## 4H-SiC, (0001)-plane biaxial strain: +3%, cell clamped out of plane
HSE06@PBE results
computed band gap: 2.98 eV
measured: unstrained SiC (4H, P63mc): band gap 3.26 eV (indirect)

## cotunnite SrF₂
PBEsol results
lowest optical phonon at the zone centre (negative if imaginary): 55.05 cm⁻¹
mean electronic relative permittivity: 2.457
long-wavelength refractive index (mean over directions): 1.568
measured: refractive index 1.482 (at 589 nm, 9-coordinate polymorph); SrF2 (Fm-3m): electronic permittivity 2.08 (square of refractive index, labelled sodium D line)

## ordered SnSe₀.₄Te₀.₆ [#166]
PET-MAD-S 1.6 (machine-learned potential) results
volume: 30.4 Å³/atom

## Ta₅HfN₆ [#189]
optB86b-vdW results
density of states within about 0.4 eV of the Fermi level: 0.134 states/eV per atom

## RbCs₄Cl₃Br₂ [#123]
HSE06@PBE results
computed band gap: 5.50 eV

## pilsenite (Bi₄Te₃), biaxial ε_∥ = -1.5%, (0001) plane
SevenNet-0+D3(BJ) (machine-learned potential) results
energy relative to the unstrained cell: 1.804 meV/atom
mean in-plane stress, positive in tension: -0.601 GPa

## low quartz (SiO₂)
PBE results
shear modulus (Hill average): 44.05 GPa
Young's modulus (Hill average): 94.50 GPa
elastic constant C11: 83.50 GPa
elastic constant C12: 6.17 GPa
elastic constant C13: 13.79 GPa
measured: shear modulus 45 GPa (quartz, isotropic polycrystalline average), Young's modulus 76 GPa (quartz, single crystal, whisker, tensile along whisker axis), C11 87 GPa (α quartz, single crystal), C12 6.7 GPa (quartz, single crystal), C13 11.9 GPa (α-quartz, 298 K, constant electric field)

## Zn₂ScAl₃O₈ [#166]
HSE06 results
computed band gap: 5.44 eV

## B2 PtAl
PBEsol results
remark: without LO-TO splitting
highest zone-center phonon: 226 cm-1

## CuMnTe₂ [#166]
LAK results
magnetic moment: 1.01 μB/atom

## Ag₂InGaTe₄ [#40]
PBE results
lattice constant a: 9.145 Å
lattice constant b: 9.117 Å
lattice constant c: 12.91 Å
density: 5.617 g/cm³
mean distance to the nearest neighbour: 2.728 Å
shortest distance from Te to its first shell of neighbours: 2.689 Å

## L12 NiPt₃ [#221]
PBE results
remark: not the ground state
bulk modulus: 233 GPa

## Li₂AuBi [#216]
AM05 results
formation energy: -0.41 eV/atom

## PbY₂ZrO₆ [#155]
PBEsol results
hole mass (harmonic mean over directions): 2.888 m_e

## Sr₂HfPbO₆ [#225], P = 4.5 GPa
optB88-vdW results
hole mass (harmonic mean over directions): 1.265 m_e

## In3Ga2P3As2 [R3m]
PBEsol results
formation energy: -0.24 eV/atom

## Pb₂ZrTiO₆ [#123], initially P4/mmm
PBE results
lowest optical phonon at the zone centre (negative if imaginary): -280.0 cm⁻¹

## Tc₄Mn₃B₃ [#36]
PBE results
largest spin moment on one atom: 1.650 μB

## Ga₂NSb [#156]
LAK results
remark: doubtful
mean Fermi velocity: 5.391 10⁵ m/s

## alpha-MoSi₂ [#139], +1.6% [110] uniaxial strain
PBE results
lattice constant a: 3.241 Å
lattice constant c: 7.855 Å
density: 6.125 g/cm³
mean distance to the nearest neighbour: 2.598 Å
shortest distance from Si to its first shell of neighbours: 2.589 Å
longest distance from Si to its first shell of neighbours: 2.671 Å
measured: unstrained MoSi2 (C11b, I4/mmm): a = 3.19, c = 7.83 Å; unstrained MoSi2 (I4/mmm): density 6.3 g/cm³ (theoretical (full) density)

## Hf₂Pt₂SSe₇ [#156], biaxial ε_∥ = +0.75%, (0001) plane
PBE+D3(BJ) results
strain normal to the (0001) plane: -0.621 %

## Hf₂GeSiO₈ [#156]
PBE0@PBE results
computed band gap: 6.31 eV

## GePS₃ [#7], using the SnPS₃ cell parameters
r2SCAN+rVV10 results
electron effective mass: 0.79 m_e

## ScBiFe2O6 [C2/m]
r2SCAN results
density of states within about 0.2 eV of the Fermi level: 0.323 states/eV per atom
spin polarisation near the Fermi level: -30.39 %
largest spin moment on one atom: 2.680 μB